First-principles data

According to GGA-PBEsol, ScInAlN3 (space group I4mm, tetragonal) has a volume of 11 Å³/atom. At the GGA-PBEsol level, PdNiGe (space group P4/nmm, tetragonal) (remark: doubtful: it includes the strain energy of another functional's geometry) shows a formation energy of -0.5 eV/atom. According to GGA-PBEsol, zinc-blende HgTe (+1.6% uniaxial strain along [001]) has an energy relative to the unstrained cell of 0.568 meV/atom and a uniaxial stress, positive in tension of 0.356 GPa. At the GGA-PBE level, Ta2NbVSi4 (space group Pmmm, orthorhombic) shows a volume of 15 Å³/atom.